Calculated properties

We ran r2SCAN-D4//ωB97X-D3(BJ) on the gas-phase insertion MoH2(EtCp)2 + SiH2 → MoH(EtCp)2(SiH3) (remark: the same calculation in ωB97M-V missed its lab check on activation energies) and found that its transition-state enthalpy at 298 K (relative to the separated reactants, singlet path, step 1 of 2) is -120.0 kJ/mol.
When the reaction MoBr4* → MoBr3* + Br* on Si-terminated tetragonal MoSi2(112) precovered with 6.5 CH3 per nm² (1.24 nm² cell) is calculated with r2SCAN+rVV10//rev-vdW-DF2 (remark: the same calculation in rev-vdW-DF2 missed its lab check on clean surfaces' barriers; the layer has a lower arrangement that the search missed; the surface itself rearranges; the layer rearranges into a higher form than its reference, and a lower one may exist; may include a further rebuilding of the surface; it binds differently on the clean surface), the energy of the transition state less that on the clean surface, both relative to the gas is 3.80 eV.
When the ligand transfer F* + SiHCl(CH3)2 → Cl* + SiHF(CH3)2, which hands Cl to a top Zn atom (originally bonded to 4 F and 1 O) on surface-fluorinated wurtzite ZnO(10-10), θ(F) = 11.9 nm⁻² (cell area 1.34 nm²) is calculated with r2SCAN+rVV10 (remark: this method missed its lab check on barriers; a lower path may exist; a more strongly bound state lies off this path; the surface is metastable, as it has a lower form), the overall barrier (largest rise from any state to a later one, desorption included) is 0.52 eV.
We ran r2SCAN ΔSCF on r2SCAN+rVV10 geometries on a surface In atom (bonded to 5 O, and to O of the adsorbate; 1.4 Å below the adsorbate-free surface's top heavy atom; one of 2 alike) beside the adsorbed product of the step OH* + CF3COOH → O2CCF3* + H2O on (111) facet of In2O3 in the bixbyite structure, hydroxylated to 3.4 bridging OH per nm² (surface coverage 0.56 nm⁻²) (remark: its lab check passed, but had no case like this; the product may have lower forms) and found that its core-level In 3d5/2 binding-energy shift (relative to the substrate's own line) is 0.21 eV, its initial-state part of the In 3d5/2 shift (relative to the substrate's own line) is 0.08 eV and its final-state (screening) part of the In 3d5/2 shift (relative to the substrate's own line) is 0.13 eV.
When an ordered monolayer of the carboxylic acid C13H26O2 (R-COOH → RCOO* + ½ H2, R = dodecyl) on Ti(0001) (clean surface) (coverage 5.39 molecules nm⁻², 2 per surface cell) is calculated with rev-vdW-DF2 (remark: not checked against measurements; r2SCAN+rVV10's magnetism here may be an artefact; a carboxylate has bent over, and binds through its carbon too; without spin, though the layer may be magnetic), the reaction energy per molecule (from the uncoated surface and the gas, negative if favourable) is -5.46 eV and the reaction energy per area (from the uncoated surface and the gas, negative if favourable) is -29.4 eV/nm².
When cadmium telluride (F-43m, No. 216) (under [100] uniaxial compressive stress) is calculated with DFT (r2SCAN), the true compressive stress (at 0.8% compressive strain) is 0.19 GPa, the true compressive stress (at 2% compressive strain) is 0.45 GPa, the true compressive stress (at 4% compressive strain) is 0.84 GPa, the true compressive stress (at 6% compressive strain) is 1.18 GPa, the true compressive stress (at 8% compressive strain) is 1.47 GPa and the true compressive stress (at 10% compressive strain) is 1.71 GPa.
When the Sn_In–H_i center in ZB indium phosphide (charge 0, C3v symmetry, local vibrational mode: the 2nd highest of 4, a bend or wag of H across its bond to P, 2-fold degenerate) is calculated with PBEsol at r2SCAN's lattice, the harmonic wavenumber (64-site cell, one k-point) is 712 cm-1.
When a C atom (bonded to H, O and 2 C) of intact adsorbed AlMe2(OiPr) on 4H-SiC(0001) surface whose top silicon atoms each carry one chemisorbed OH (surface coverage 1.02 nm⁻²) is calculated with r2SCAN ΔSCF on r2SCAN+rVV10 geometries (remark: not checked against measurements; an idealized termination), the core-level C 1s binding-energy shift (relative to C bonded to H, O and 2 C in gaseous AlMe2(OiPr)) is -0.69 eV, the initial-state part of the C 1s shift (relative to C bonded to H, O and 2 C in gaseous AlMe2(OiPr)) is 0.35 eV and the final-state (screening) part of the C 1s shift (relative to C bonded to H, O and 2 C in gaseous AlMe2(OiPr)) is -1.04 eV.
We ran PBEsol + Boltzmann transport on MoPt2-type WPt2 (remark: the same calculation in r2SCAN missed its lab check) and found that its phonon-limited resistivity at 373 K (along a) is 9.79 μΩ cm, its phonon-limited resistivity at 373 K (along b) is 22.0 μΩ cm, its phonon-limited resistivity at 373 K (along c) is 39.1 μΩ cm and its phonon-limited resistivity at 373 K (averaged over directions) is 17.3 μΩ cm.
We ran r2SCAN ΔSCF on an In atom (with a share of the trapped electrons; neighbours O at 2.17, 2.17, 2.21 and 2.22 Å; nearest metal In at 2.96 Å; 1.8 Å from the defect) at an O vacancy holding one H (charge -1; as H on metal; the missing O was bonded to 3 In; nearest metals In at 1.8 Å, In at 2.2 Å, In at 2.2 Å, In at 2.9 Å and In at 3.6 Å) in amorphous mixed oxide of indium, gallium and zinc in the atomic proportions 10:1:1 (remark: not checked against measurements; a learned potential made the glass; it may ionize in a larger cell; metals trap two of the electrons, and in HSE06 such forms are almost never as stable as charge +1; without the cell's charged background, about 0.2 eV higher per unit of positive charge) and found that its core-level In 3d binding-energy shift (relative to its element's mean in the defect-free film) is -0.76 eV.
We ran r2SCAN+rVV10 on h-BN-like Zn0.67Mg0.33O with 4.17% Hf and 4.17% compensating vacancies on the cation sublattice, constrained to be planar (σ = 0, single SQS configuration, Zn28Mg16Hf2O48) and found that its mean Bader charge of Zn is 1.30 e, its mean Bader charge of Mg is 1.74 e, its mean Bader charge of Hf is 2.60 e and its mean Bader charge of O is -1.45 e.
When the band of the antisymmetric Si-C stretch of CH3 bonded to Si (mixed with the rock of CH3 bonded to Si; one mode per cell) at the reacting site after the step SiMe3(NMe2) → SiMe3* + NMe2* on bare beta-Ga2O3 (010) (simulation cell of 1.4 nm²) is calculated with r2SCAN+rVV10 (remark: not checked against measurements; the product may have lower forms), the infrared intensity (per cell, field normal to the surface) is 0.8 km/mol.
When gaseous SbCl3(py)⁺ (doublet, cation of: trichloro(pyridine)antimony) is calculated with ωB97X-D3(BJ), the Hirshfeld charge on the Sb atom is 0.65 e, the least positive Hirshfeld charge on one Cl atom is -0.07 e, the most positive Hirshfeld charge on one Cl atom is -0.04 e, the Hirshfeld charge on the pyridine ligand is 0.54 e, the Hirshfeld spin population on the Sb atom is 0.33 and the lowest Hirshfeld spin population on one Cl atom is 0.07.
We ran hybrid DFT (HSE06) on the Ge_Ga–Mn_Ga center in hexagonal gallium nitride (charge 0, spin 5/2, about C1 symmetry, nucleus: Ga with 4 N at 1.91 to 1.96 Å, 3.17 Å from the atom with the most spin) and found that its quadrupole coupling eQVzz/h of ⁶⁹Ga is -11.6 MHz, its field-gradient asymmetry η is 0.31, its net spin on the atom (in its Voronoi cell) is 0.010 electrons, its net s spin on the atom (in its PAW sphere) is 0.002 electrons, its net p spin on the atom (in its PAW sphere) is 0.003 electrons and its net d spin on the atom (in its PAW sphere) is 0.003 electrons.
We ran PBE0-D3(BJ)//ωB97X-D3(BJ) on the gas-phase dissociative electron attachment e⁻ + Ti(OMe)3(OSiMe3) → Ti(OMe)2(OSiMe3)⁻ + OCH3 (remark: not checked against measurements) and found that its thermochemical threshold energy at 0 K is 3.80 eV.
When a Zn atom (bonded to 4 O at 1.95 to 2.18 Å) in amorphous oxide of Ga and Zn in the atomic ratio 1:2 (undefected host, quenched structure no. 4) is calculated with LAK on r2SCAN geometries (remark: such values missed their lab check; a learned potential made the glass), the quadrupole coupling C_Q of ⁶⁷Zn is 20.2 MHz.
When beryllium- and zirconium-codoped wurtzite GaN, with 8.33% and 8.33% of cation sites occupied, respectively (zero stress, single Ga40Be4Zr4N48 SQS, homogeneous polarization switching via the nonpolar h-BN-like phase) is calculated with DFT-LDA (remark: not checked against measurements), the switching barrier is 359.6 meV per formula unit, the energy of the reversed state relative to the start, with the dopants left in place is -6.8 meV per formula unit and the spontaneous polarization (half the charge switched along c) is 132.0 μC/cm².
When He at a vacancy trap on the Ti sublattice of Ti2AlC (P63/mmc, No. 194) is calculated with PBEsol on rescaled r2SCAN geometries (remark: not checked against measurements; the lone vacancy reconstructs, with one Al atom moved from its own site to a site of Ti), the log10 of the vacancies per host atom needed to trap half of the He (100 °C) is -25.4, the log10 of the vacancies per host atom needed to trap half of the He (400 °C) is -14.4 and the log10 of the vacancies per host atom needed to trap half of the He (800 °C) is -9.2.
We ran transition-state theory on r2SCAN+rVV10 on an individual Ag atom on an uncovered TiC(100) substrate (remark: this method missed its lab check on barriers) and found that its rate per path of hopping in the easiest direction (25 °C) is 2.1e+08 s⁻¹, its rate per path of hopping in the easiest direction (100 °C) is 9.9e+08 s⁻¹, its rate per path of hopping in the easiest direction (250 °C) is 5.8e+09 s⁻¹ and its rate per path of hopping in the easiest direction (400 °C) is 1.5e+10 s⁻¹.
We ran RPBE//r2SCAN+rVV10 on the reaction Al(NH2)3* → Al vacancy + Al(NH2)3(g) at a top Al atom (originally bonded to 3 F and 3 O) on α-Al2O3(0001) slab with a fluorinated surface holding 10.2 F per nm² (on a reconstructed surface, cell area 1.37 nm²) (remark: not checked against measurements; the surface has many rebuilt forms, and lower ones may exist) and found that its desorption energy of the etch product is 4.38 eV.
We ran r2SCAN+rVV10 on a gain peak (mostly the antisymmetric deformation of CH3 bonded to N) in the infrared difference spectrum (after less before, reacting groups only, field normal to the surface, 20 cm-1 line width) of the step O-SiMe3* + Sn(NMe2)4 → O-Sn(NMe2)3* + SiMe3(NMe2) (earlier: SiMe3(NMe2) binds at O-H and loses NMe2 as HNMe2) on (101)-oriented alpha-cristobalite SiO2 with 4.9 Q3 Si-OH surface sites per nm² (simulation cell of 1.6 nm²) (remark: not checked against measurements; the product may have lower forms) and found that its infrared intensity gained (per cell, as that of one line of the same height) is 20 km/mol.
We ran DFT (r2SCAN) on niobium nitride (Fm-3m, No. 225) (under (111)[-1-12] shear, all other stress components relaxed) (remark: not checked against measurements; in r2SCAN the structure is unstable, or nearly so, even before it's strained; earlier instabilities weren't tested) and found that its engineering shear strain at the peak stress is 29.9 %.
When Mo_Al in w-aluminum nitride (charge 0, spin 1/2, about Cs symmetry, nucleus: Al with 4 N at 1.87 to 1.91 Å, 3.3 Å from the atom with the most spin, mean of 2 alike) is calculated with r2SCAN on HSE06 geometries (remark: the ground state is unsure; the isotropic part lacks core polarization), the isotropic ²⁷Al hyperfine coupling a is 6.38 MHz and the axial ²⁷Al hyperfine coupling b (A∥ = a + 2b) is 0.92 MHz.
We ran rev-vdW-DF2 on the band of the O-H stretch of hydrogen-bonded OH bonded to two Zr (one mode per cell) at the reacting site before the step O-H* + O-HfCl3* → (O)2HfCl2* + HCl (earlier: HfCl4 binds at O-H and loses Cl as HCl) on hydroxylated monoclinic ZrO2(-111), with 4.5 bridging OH per nm² (1.3 nm² cell) and found that its mean length of the stretching bonds is 0.981 Å.
When gaseous GeMe(CF3) (name: methyl(trifluoromethyl)germanium) is calculated with binary-encounter-Bethe (BEB) theory on G0W0 levels//ωB97X-D3(BJ) (remark: not checked against measurements), the electron-impact ionization rate coefficient (Maxwellian electrons, kT = 2 eV) is 2.4e-16 m³/s, the electron-impact ionization rate coefficient (Maxwellian electrons, kT = 3 eV) is 1.9e-15 m³/s, the electron-impact ionization rate coefficient (Maxwellian electrons, kT = 5 eV) is 1.2e-14 m³/s and the electron-impact ionization rate coefficient (Maxwellian electrons, kT = 10 eV) is 6.8e-14 m³/s.
When the reaction Ge-O + CH3OH → Ge-OCH3 + H-O of one molecule with one Ge-O bond in GeO2 in non-crystalline form (for one 1.75 Å Ge–O bond chosen for its low-energy transition state, attacked Ge coordinated by 4 O, leaving O by 2 Ge, Ge–O–Ge angle 113°) is calculated with r2SCAN on r2SCAN+rVV10 geometries (remark: the same calculation in r2SCAN+rVV10 missed its lab check on reaction energies; a learned potential made the glass; the attacked bond doesn't fully break), the reaction energy (from the free gas and the empty glass, negative if favourable) is -0.36 eV.
When a metal–ferroelectric–metal stack (P4mm BaTiO3 (001) film, IrO2 (110) electrodes with O termination, short-circuited) (11 cation planes thick, ending in TiO2, rutile IrO2 strained to fit the film, abrupt single-domain model, polarity named as it started, at the interface that the polarization points away from) is calculated with r2SCAN+rVV10 (remark: not checked against measurements; the film didn't stay uniform, so its phase and any polarization are only the starting ones), the areal density of contacts from the film's Ti to the electrode's O is 5.1 per nm², the shortest length of contacts from the film's Ti to the electrode's O is 1.88 Å, the mean length of contacts from the film's Ti to the electrode's O is 2.06 Å, the areal density of contacts from the film's O to the electrode's Ir is 5.1 per nm², the shortest length of contacts from the film's O to the electrode's Ir is 1.98 Å and the mean length of contacts from the film's O to the electrode's Ir is 2.00 Å.
We ran B2GP-PLYP-D3(BJ)//ωB97X-D3(BJ) on the gas-phase dissociative ionization e⁻ + TeCl(NEt2) → Te(NEt2) + Cl⁺ + 2 e⁻ (remark: not checked against measurements) and found that its thermochemical threshold energy at 0 K is 15.55 eV.
We ran RPBE on PBEsol geometries on hafnium replacing rhodium at the pure edge (1/2)⟨110⟩ dislocation in rhodium (Fm-3m, No. 225) (slip vector 1/2⟨110⟩ on (111), line sense along ⟨112⟩, one defect per 9.3 Å of dislocation length) (remark: the same calculation in r2SCAN missed its lab check in other metals) and found that its binding energy to the dislocation (positive if they attract) is 0.58 eV.
We ran r2SCAN+rVV10 on Y/Cl co-substituted tetragonal ZrO2 of space group P42/nmc, with Y on 3.12% of cation sites and Cl on 1.56% of anion sites (σ = 0, single SQS configuration, Zr31YO63Cl) (remark: the tetragonal cell is distorted, and is tetragonal only on average; the cell is held, and may deform if free) and found that its mean Born effective charge of Y is 4.01 e, its mean Born effective charge of Zr is 5.40 e, its mean Born effective charge of O is -2.70 e and its mean Born effective charge of Cl is -1.22 e.
We ran LC-ωPBE-D3(BJ)/SMD//B3LYP-D4 on the cleavage of the Si-N bond in Si(NH2)3-N(SiH3)2 (Si3N4 cluster model) by aqueous HF in the presence of H3PO4 (3 extra explicit H2O, [preassociated etchant] = 1 M, associative mechanism) (remark: this method missed its lab check; no saddle was found, so a constrained structure stands in for it) and found that its Gibbs energy of the fifth transition state relative to the separated reactants (Si-O forms, 25 °C) is -52.2 kJ/mol.
We ran rev-vdW-DF2 on an ordered monolayer of the thiol C11H24OS (R-SH → RS* + ½ H2, R = 11-hydroxyundecyl) on Al(111) (clean surface) (coverage 4.15 molecules nm⁻², 2 per surface cell) (remark: not checked against measurements) and found that its work function of the uncoated surface is 4.23 eV.